First-principles data

With RPBE-D3//r²SCAN+rVV10, we obtain for ZnEt2 adsorbed on fluorinated bixbyite Y2O3(111), with 9.3 F per nm² (coverage 0.52 per nm², intact) (remark: not checked against measurements; one of several forms of this termination) an adsorption energy E_ads (negative = exothermic) of -0.55 eV.